{"formula": "tetragonal HfNa2GeO5", "sg": "P4/nmm, No. 129", "xc": "r2SCAN+rVV10", "modulus of rigidity (G) [GPa]": 46, "modulus of elasticity [GPa]": 119}
{"formula": "tetragonal AlAu4S4", "sg": "I-42m, No. 121", "xc": "r2SCAN meta-GGA", "modulus of rigidity (G) [GPa]": 13, "modulus of elasticity [GPa]": 33}
{"formula": "NaHfPd6", "sg": "P4/mmm", "xc": "r2SCAN meta-GGA", "modulus of rigidity (G) [GPa]": 50, "modulus of elasticity [GPa]": 132}
{"formula": "rhombohedral TaAlCd2O6", "sg": "R-3, No. 148", "xc": "r2SCAN meta-GGA", "modulus of rigidity (G) [GPa]": 97, "modulus of elasticity [GPa]": 252}
{"formula": "Zr32O9N27", "sg": "P31m", "xc": "r2SCAN meta-GGA", "modulus of rigidity (G) [GPa]": 134, "modulus of elasticity [GPa]": 333}
{"formula": "Y2GaTe", "sg": "Cmcm", "xc": "r2SCAN+rVV10", "modulus of rigidity (G) [GPa]": 44, "modulus of elasticity [GPa]": 109}
{"formula": "cubic TaTi7C8", "sg": "Fm-3m, No. 225", "xc": "r2SCAN meta-GGA", "modulus of rigidity (G) [GPa]": 208, "modulus of elasticity [GPa]": 498}
{"formula": "SnWO4", "sg": "P213", "xc": "r2SCAN+U+rVV10", "modulus of rigidity (G) [GPa]": 23, "modulus of elasticity [GPa]": 53}
{"formula": "hexagonal PtMg", "sg": "P6_3/mmc, No. 194", "xc": "r2SCAN meta-GGA", "modulus of rigidity (G) [GPa]": 31.5, "modulus of elasticity [GPa]": 87.4}
{"formula": "monoclinic Ga2Ge2O7", "sg": "P2/m, No. 10", "xc": "r2SCAN meta-GGA", "modulus of rigidity (G) [GPa]": 100, "modulus of elasticity [GPa]": 257}
{"formula": "triclinic Sn16NbY7", "sg": "P-1, No. 2", "xc": "r2SCAN meta-GGA", "modulus of rigidity (G) [GPa]": 41, "modulus of elasticity [GPa]": 102}
{"formula": "P2O3", "sg": "P21", "xc": "r2SCAN+rVV10", "modulus of rigidity (G) [GPa]": 20, "modulus of elasticity [GPa]": 48}
{"formula": "cubic Al3Mn2", "sg": "P4_132, No. 213", "xc": "r2SCAN meta-GGA", "modulus of rigidity (G) [GPa]": 62, "modulus of elasticity [GPa]": 149}
{"formula": "cubic TiPbBa2O6", "sg": "Fm-3m, No. 225", "xc": "r2SCAN+rVV10", "modulus of rigidity (G) [GPa]": 93, "modulus of elasticity [GPa]": 232}
{"formula": "hexagonal Ir6KGeAs3", "sg": "P-6m2, No. 187", "xc": "r2SCAN meta-GGA", "modulus of rigidity (G) [GPa]": 60.2, "modulus of elasticity [GPa]": 165}
{"formula": "cubic rhodium aluminide (RhAl)", "sg": "P2_13, No. 198", "xc": "r2SCAN meta-GGA", "modulus of rigidity (G) [GPa]": 93, "modulus of elasticity [GPa]": 242}